With rev-vdW-DF2, we obtain for the N-covered (13.8 atoms/nm²), Al/Sc-terminated Al₃Sc(111) surface with one H adatom added (periodic surface cell of 1.16 square nanometres) (remark: the surface itself rearranges; the layer rearranges into a lower form than its reference; the layer is metastable) a shortest interfacial H–Al bond, adsorbate H to surface Al of 1.78 Å.
Calculations on atomic H adsorbed on bare Al(111) (coverage 0.91 per nm²) with r²SCAN+rVV10 yield a closest bonding distance of adsorbate H to surface Al of 1.90 Å.
With r²SCAN+rVV10, we obtain for SiH4 adsorbed on bare α-Al2O3(0001) (coverage 0.73 per nm², intact) (remark: at best metastable, as a reacted form is lower in r2SCAN+rVV10) a closest bonding distance of adsorbate H to surface Al of 1.88 Å and a largest Δr(Si–H) upon adsorption of 0.042 Å.